First-principles data

| Crystal | Symmetry | System | Method | Remark | Result |
|---|---|---|---|---|---|
| PtAuAg2 | P-6m2 | (11-20) surface, 5.6 Å film | DFT-LDA | - | near-Fermi-level density of states (DOS, window half-width ≈ 0.2 eV) 0.509 states/eV per atom |
| Ca5 Mg1 | P4/mmm, #123 | O(i) (q = 0), 24-atom cell | DFT-LDA | - | near-Fermi-level density of states (DOS, window half-width ≈ 0.4 eV) 1.050 states/eV per atom |
| (110) Co1 Mn2 Zn1 surface | F-43m, #216 | 4.0 Å film | PBEsol+SOC | - | WF 4.20 eV |
| Co5 Fe1 Ni12 | Cmmm, #65 | V(Co) (q = 0) (site 2 of 3), 36-atom cell, from the pure elements | r²SCAN | - | defect formation energy 1.86 eV |
| BaBF5 | Amm2 | - | HSE | - | m_e* 0.54 m_0 |
| cubic perovskite BaMoO3 | Pm-3m | Br substituting for O, 1 in 24 | GGA-PBEsol | - | near-Fermi-level density of states (DOS, window half-width ≈ 0.4 eV) 0.393 states/eV per atom |
| Au2 Cu1 Pd5 | I4/mmm, #139 | - | GGA-PBEsol | - | bulk modulus B_0 192 GPa |
| Ba1 Cu2 Ge6 Sr1 | Amm2, #38 | - | GGA-PBEsol | - | near-Fermi-level density of states (DOS, window half-width ≈ 0.4 eV) 0.245 states/eV per atom; Voigt–Reuss–Hill shear modulus 39.09 GPa; isotropic Young's modulus in the Voigt–Reuss–Hill (VRH) scheme 99.18 GPa; largest normal-mode wavenumber at the simulation cell's Brillouin-zone center 217.0 1/cm; energy relative to the composition-weighted average of SrCuGe3 and BaCuGe3 in their I4mm forms 1.477 meV per atom; ν_VRH 0.269 |
| (110) Ge1 Rh2 Zn1 surface | P4/mmm, #123 | 4.2 Å film | r2SCAN+D3(BJ)-ATM | - | WF 4.76 eV |
| Y3RhPd2In2Sn | Amm2 | (010) surface, 13.2 Å film | GGA-PBEsol | - | WF 3.59 eV |
| O4 Si1 Zn2 | I-42d, #122 | Pt(Zn), 1 in 8 | DFT-LDA | doubtful: it includes the strain energy of another functional's geometry | substitutional energy 5.57 eV |
| (100) Mo3 Nb2 W2 surface | C2/m, #12 | 14.9 Å film | HSE | - | computed bandgap 0.00 eV |
| (10-10) As2 S1 Sc3 surface | P-3m1, #164 | 6.5 Å film | GGA-PBEsol | - | WF 3.69 eV |
| Pd1 Si3 Ti3 V1 | Pm, #6 | Vac(Pd) (q = 0), 32-atom cell | r²SCAN | - | average outward breathing displacement of the defect's nearest neighbours -0.077 angstrom; largest displacement of a host atom 0.473 angstrom |
| RbAgInCl6 | C2 | (100) surface, 13.8 Å film | r²SCAN | doubtful: the gap is so narrow that the bands may be crossed or inverted | computed lowest direct band-gap energy E_dir 0.079 eV |
| MgTiCuIn | P4mm | (110) surface, 10.7 Å film | r2SCAN+rVV10 | - | near-Fermi-level density of states (DOS, window half-width ≈ 0.2 eV) 0.909 states/eV per atom |
| trigonal silver fulminate (AgNCO) | - | Li(Ag), 1 in 6 | r²SCAN | - | computed largest energy gap near the Fermi level 3.369 eV; computed HOMO-LUMO gap 3.369 eV |
| (11-20) La1 O6 Pb1 Sb1 surface | P312, #149 | 5.5 Å film | HSE | - | EA 4.65 eV |
| O6 Sn1 Sr1 Te1 | P312, #149 | - | SCAN | - | m_e* 0.42 m_0 |
| (100) Ge2 Hf2 Pd1 surface | P4/mbm, #127 | 6.5 Å film | r²SCAN | - | WF 3.68 eV |
| Si1 V5 | Cmmm, #65 | - | optB88-vdW | doubtful: it includes the strain energy of another functional's geometry | ΔE_f -0.21 eV/atom |
| La1 O8 Pt2 Sc1 | P-1, #2 | - | SevenNet-l3i5 (machine-learned potential) | doubtful: it relaxed to a cell whose proportions differ from the given one's by over 8% | Voigt–Reuss–Hill shear modulus 31.64 GPa; isotropic Young's modulus in the Voigt–Reuss–Hill (VRH) scheme 83.55 GPa; largest normal-mode wavenumber at the simulation cell's Brillouin-zone center 698.6 1/cm; energy relative to the composition-weighted average of LaPtO4 and ScPtO4 in their P-1 forms 33.83 meV per atom; ν_VRH 0.320; longitudinal sound speed in the polycrystalline material 4.174 km s⁻¹ |
| Mg3 O7 Zn4 | Imm2, #44 | - | PBEsol+D3(BJ) | - | computed largest energy gap near the Fermi level 1.702 eV; computed HOMO-LUMO gap 1.702 eV |
| BaPt2In | P63/mmc | Rb substituting for Ba, 1 in 8 | HSE | - | substitutional energy 1.91 eV |
| SrAuCuSi2 | I-4m2 | Zn substituting for Cu, 1 in 5 | r²SCAN | - | near-Fermi-level density of states (DOS, window half-width ≈ 0.4 eV) 0.287 states/eV per atom |
| AuCu2InSn4 | P-3m1 | (10-10) surface, 11.3 Å film | HSE | - | computed bandgap 0.00 eV |
| Br6 Mg1 Sc2 | C2/m, #12 | two-dimensional (2D) nanosheet, 1 layer | optB88-vdW | - | WF 4.07 eV |
| V4FeGe3 | C2/c | Os substituting for Fe, 1 in 4 | r²SCAN | doubtful: the cells may be in different spin or electronic states, so their differences needn't come from the stated change | avg. dopant–NN distance (6 neighbors) 2.514 angstrom; relative variation of the volume per atom 0.709 % |
| WCu4Al3 | P4/mmm | - | GGA-PBEsol | - | near-Fermi-level density of states (DOS, window half-width ≈ 0.2 eV) 0.286 states/eV per atom; elastic stiffness constant C11 220.6 GPa; elastic stiffness constant C12 115.2 GPa; elastic stiffness constant C13 158.7 GPa; elastic stiffness constant C33 143.8 GPa; elastic stiffness constant C44 90.85 GPa |
| Mg3 Se4 Zn1 | P-43m, #215 | - | HSE | - | computed largest energy gap near the Fermi level 3.206 eV; computed HOMO-LUMO gap 3.206 eV |
| NaZn2InS4 | Cm | - | MACE-MPA-0 (machine-learned potential) | - | ΔE_f -0.77 eV/atom |
| Ir3 Mo1 Zr4 | I4/mmm, #139 | Ir(Zr) (q = 0), 32-atom cell | r²SCAN | - | average outward breathing displacement of the defect's nearest neighbours 0.037 angstrom; largest displacement of a host atom 0.282 angstrom |